{"formula": "Co(CH3CH(CH3)NCHCNCH(CH3)CH3) adspecies on the Si-terminated (111) surface of CoSi2", "xc": "rev-vdW-DF2", "shortest bond from adsorbate Co to surface Si [Å]": 2.30, "shortest bond from adsorbate Co to surface Co [Å]": 2.52, "shortest bond from adsorbate N to surface Si [Å]": 1.83, "shortest bond from adsorbate C to surface Co [Å]": 1.90, "shortest bond from adsorbate C to surface Si [Å]": 2.34, "longest C-C bond length within the adsorbate [Å]": 1.53}